Simulation summary

Compound  Space group  Case  Method  Remark  Result
hafnon (HfSiO4)  -  Na atom occupying a Si lattice site (Na_Si), using elemental reference phases for the atomic chemical potentials  r²SCAN with HSE06 band edges  not converged with the cell's size; an unsure finite-size correction; not checked against measurements  formation energy with Fermi level in mid gap 8.24 eV; most stable charge with Fermi level in mid gap -3 e
cubic GaAl3P4  P-43m  S atom occupying a P lattice site (S_P), atomically ordered alloy, each species in equilibrium with its pure elemental phase  r²SCAN with HSE06 band edges  not checked against measurements  formation energy with Fermi level in mid gap -0.59 eV; most stable charge with Fermi level in mid gap 1 e
MgZn7Se8  F-43m  Na on Mg's site, an ordered alloy, with the pure elements as reservoirs  r²SCAN with HSE06 band edges  not checked against measurements  formation energy with Fermi level in mid gap 1.61 eV; most stable charge with Fermi level in mid gap -1 e
cubic MgZn3Se4  P-43m  Sc atom occupying a Mg lattice site (Sc_Mg), atomically ordered alloy, each species in equilibrium with its pure elemental phase  rev-vdW-DF2 with HSE06 band edges  not checked against measurements  formation energy with Fermi level in mid gap -0.56 eV; most stable charge with Fermi level in mid gap 1 e
orthorhombic MgZnO2  Pmc21  Ba atom occupying a Zn lattice site (Ba_Zn), atomically ordered alloy, each species in equilibrium with its pure elemental phase  rev-vdW-DF2 with HSE06 band edges  not converged with the cell's size; not checked against measurements  formation energy with Fermi level in mid gap -0.49 eV; most stable charge with Fermi level in mid gap 0.00 e
Aurivillius-phase SrBi2Ta2O9  Cmc21  C on Sr's site, with the pure elements as reservoirs  r²SCAN with HSE06 band edges  not checked against measurements  formation energy with Fermi level in mid gap 6.17 eV; most stable charge with Fermi level in mid gap 2 e
cubic InAl3As4  P-43m  Ti atom occupying an Al lattice site (Ti_Al), atomically ordered alloy, each species in equilibrium with its pure elemental phase  HSE06  a hybrid suits this metal reservoir poorly; not checked against measurements  formation energy with Fermi level in mid gap 0.45 eV; most stable charge with Fermi level in mid gap 0.00 e; formation energy with Fermi level at valence band top (charge +1) -0.06 eV; formation energy with Fermi level at valence band top (charge 0) 0.45 eV; formation energy with Fermi level at valence band top (charge -1) 2.04 eV
3R-MoS2  -  Pt in an interstitial position (Pt_i), using elemental reference phases for the atomic chemical potentials  rev-vdW-DF2 with HSE06 band edges  a lower state may be missing; not checked against measurements  formation energy with Fermi level in mid gap 2.01 eV; most stable charge with Fermi level in mid gap 0.00 e
tetragonal ZrSiO4  I41/amd  Cr atom occupying a Si lattice site (Cr_Si), using elemental reference phases for the atomic chemical potentials  rev-vdW-DF2 with HSE06 band edges  not checked against measurements  formation energy with Fermi level in mid gap 3.59 eV; most stable charge with Fermi level in mid gap 0.00 e
monoclinic YAl3N4  Cm  Mn atom occupying an Al lattice site (Mn_Al), ordered alloy, Wyckoff position 2a, neighbors: 4 N, mean distance 1.95 Å, optimal growth conditions for incorporation on this site, element-referenced chemical potentials Mn: -0.43 eV, Al: -2.23 eV  r²SCAN with HSE06 band edges  the host itself is unstable; the chemical potentials are unsure; not checked against measurements  formation energy with Fermi level in mid gap 0.52 eV
monoclinic GaAl7N8  Cm  Pd in an interstitial position (Pd_i), atomically ordered alloy, each species in equilibrium with its pure elemental phase  rev-vdW-DF2 with HSE06 band edges  a lower state may be missing; not converged with the cell's size; not checked against measurements  formation energy with Fermi level in mid gap 7.03 eV; most stable charge with Fermi level in mid gap 0.00 e
B-Nb2O5  C2/c  Pb on Nb's site, with the pure elements as reservoirs  r²SCAN with HSE06 band edges  not checked against measurements  formation energy with Fermi level in mid gap 7.95 eV; most stable charge with Fermi level in mid gap -1 e
luzonite Ga3AlAs4  P-43m  O atom occupying an As lattice site (O_As), atomically ordered alloy, each species in equilibrium with its pure elemental phase  r²SCAN with HSE06 band edges  not checked against measurements  formation energy with Fermi level in mid gap -0.79 eV; most stable charge with Fermi level in mid gap 1 e
Te-I  -  Pt in an interstitial position (Pt_i), using elemental reference phases for the atomic chemical potentials  r²SCAN+rVV10 with HSE06 band edges  an unsure finite-size correction; a lower state may be missing; not checked against measurements  formation energy with Fermi level in mid gap 0.57 eV; most stable charge with Fermi level in mid gap 0.00 e
macedonite (PbTiO3)  -  Mo in an interstitial position (Mo_i), using elemental reference phases for the atomic chemical potentials  HSE06  a lower state may be missing; a hybrid suits this metal reservoir poorly; not checked against measurements  formation energy with Fermi level in mid gap 2.17 eV; most stable charge with Fermi level in mid gap 4 e; formation energy with Fermi level at valence band top (charge +5) -5.04 eV; formation energy with Fermi level at valence band top (charge +4) -4.07 eV; formation energy with Fermi level at valence band top (charge +2) -0.60 eV; formation energy with Fermi level at valence band top (charge +1) 1.58 eV
cubic La2O3  -  Cl atom occupying an O lattice site (Cl_O), using elemental reference phases for the atomic chemical potentials  r²SCAN with HSE06 band edges  not converged with the cell's size; not checked against measurements  formation energy with Fermi level in mid gap 1.62 eV; most stable charge with Fermi level in mid gap 1 e
cubic Ga7AlAs8  F-43m  Ir atom occupying an Al lattice site (Ir_Al), atomically ordered alloy, each species in equilibrium with its pure elemental phase  rev-vdW-DF2 with HSE06 band edges  a lower state may be missing; not checked against measurements  formation energy with Fermi level in mid gap 2.60 eV; most stable charge with Fermi level in mid gap 0.00 e
MgAl2O4 spinel  Fd-3m  Gd atom occupying a Mg lattice site (Gd_Mg), using elemental reference phases for the atomic chemical potentials  rev-vdW-DF2 with HSE06 band edges  the guest's 4f shell is frozen; not checked against measurements  formation energy with Fermi level in mid gap 0.28 eV; most stable charge with Fermi level in mid gap 1 e
cubic Ga3AlP4  P-43m  Au atom occupying an Al lattice site (Au_Al), atomically ordered alloy, each species in equilibrium with its pure elemental phase  rev-vdW-DF2 with HSE06 band edges  not checked against measurements  formation energy with Fermi level in mid gap 2.61 eV; most stable charge with Fermi level in mid gap -1 e
alpha-Bi2Te3  -  Ta in an interstitial position (Ta_i), using elemental reference phases for the atomic chemical potentials  r²SCAN+rVV10 with HSE06 band edges  a lower state may be missing; not checked against measurements  formation energy with Fermi level in mid gap 1.49 eV; most stable charge with Fermi level in mid gap 3 e
Zn2SnO4  P4122  Al on Sn's site, with the pure elements as reservoirs  rev-vdW-DF2 with HSE06 band edges  not checked against measurements  formation energy with Fermi level in mid gap -2.16 eV; most stable charge with Fermi level in mid gap -1 e
monoclinic BiSbTe3  P2/m  W atom occupying a Bi lattice site (W_Bi), atomically ordered alloy, each species in equilibrium with its pure elemental phase  rev-vdW-DF2 with HSE06 band edges  an unsure finite-size correction; not checked against measurements  formation energy with Fermi level in mid gap 2.28 eV; most stable charge with Fermi level in mid gap 0.00 e
cristobalite-like GeSe2  I-42d  I on Se's site, with the pure elements as reservoirs  HSE06  not checked against measurements  formation energy with Fermi level in mid gap 1.07 eV; most stable charge with Fermi level in mid gap 1 e; formation energy with Fermi level at valence band top (charge +1) -0.15 eV; formation energy with Fermi level at valence band top (charge -1) 2.79 eV
tetragonal MgZnSe2  P-4m2  Re atom occupying a Mg lattice site (Re_Mg), atomically ordered alloy, each species in equilibrium with its pure elemental phase  r²SCAN+rVV10 with HSE06 band edges  not checked against measurements  formation energy with Fermi level in mid gap 5.70 eV; most stable charge with Fermi level in mid gap 1 e